crystal, space group, system, theory, remark, ΔE_sub [eV]
BAlP2, P-4m2, "Zn substituting for Al, 1 in 8", PBE+D3, doubtful: it includes the strain energy of another functional's geometry, 1.0
trigonal CdZnSe2, P3m1, "substitutional Te impurity at the Se site (next to 3 Cd and 1 Zn), substitution level 1/16", DFT-r2SCAN, -, 0.8
MgCd2Zn3O6, Cm, "In substituting for Cd (site 2 of 2), 1 in 6", DFT-PBE, -, -0.7
monoclinic Bi2Sb2STe5, Cm, "substitutional Ge impurity at the Sb site (site 1 of 2), substitution level 1/6", revPBE+D3(BJ), doubtful: it includes the strain energy of another functional's geometry, 0.2
Ti4C3, R-3m, "Zn substituting for Ti (site 2 of 2), 1 in 16", DFT-PBE, doubtful: it includes the strain energy of another functional's geometry, 2.0
rhombohedral In3GaP2As2, R3m, "substitutional Se impurity at the As site (next to 3 Ga and 1 In), substitution level 1/8", DFT (LDA), doubtful: it includes the strain energy of another functional's geometry, 0.1
monoclinic Ni3Al5, C2/m, "substitutional Cd impurity at the Al site (next to 7 Al and 5 Ni), substitution level 1/20", DFT-r2SCAN, -, 1.3
β-BiI, -, "substitutional As impurity at the Bi site (3-fold site), substitution level 1/12", MACE-MPA-0+D3(BJ) (machine-learned potential), -, 0.3
rhombohedral Hf2ZrTi2N5, R3m, "substitutional Sn impurity at the Zr site, substitution level 1/4", MACE-MPA-0 (machine-learned potential), -, 6.0
beta-MoSi2, P6222, "Ga substituting for Si, 1 in 18", DFT-r2SCAN, -, 0.2
orthorhombic BaSrTi2O6, Pmm2, "substitutional Fe impurity at the Ti site (site 1 of 2), substitution level 1/8", DFT-PBEsol, doubtful: the cell isn't fully relaxed, 6.5
CaMgZn4As4, P2/m, "Na substituting for Ca, 1 in 4", DFT-PBEsol, -, 1.7
tetragonal Cd2TeSe, P-4m2, "substitutional vanadium impurity at the Cd site, substitution level 1/16", r²SCAN+rVV10, -, 0.5
Ge7Sn, P3m1, "As substituting for Ge (site 6 of 7), 1 in 28", DFT-PBE, -, 0.3
trigonal Ga3P2As, P3m1, "substitutional Fe impurity at the Ga site (next to 4 P), substitution level 1/12", MS2, doubtful: it includes the strain energy of another functional's geometry, 1.8
Hf2CN, C2, "Se substituting for C (site 3 of 3), 1 in 9", DFT-PBE, doubtful, 2.9